DFT-r2SCAN predicts that Cu3PSe4 (I-42m) has a formation energy from the elements of -0.20 eV per atom.
DFT-r2SCAN predicts that tetragonal NiIr₄ (No. 87) has a formation energy from the elements of 0.01 eV per atom.